Within HSE06 on r2SCAN geometries, an O atom (bonded to 1 In and 3 Zn; 2.73 Å from the defect) at an O vacancy holding one H (charge +1; as H on metal; the missing O was bonded to 1 In, 1 Ga and 1 Zn; nearest metals Zn at 1.9 Å, In at 2.1 Å, Ga at 2.7 Å, Zn at 3.4 Å and Zn at 3.4 Å) in low-density a-InGaZnO4 model with ρ = 5.53 g·cm⁻³ (remark: such values missed their lab check; a learned potential made the glass; includes a lasting rearrangement of the glass) is found to have a ¹⁷O quadrupole coupling C_Q (eQV_zz/h) of -1.71 MHz.